DFT results

- monoclinic TlSeS (space group C2): r2SCAN+rVV10 ΔH_f -0.15 eV/atom
- breithauptite (NiSb) (space group P63/mmc): revTPSS bulk modulus B 127 GPa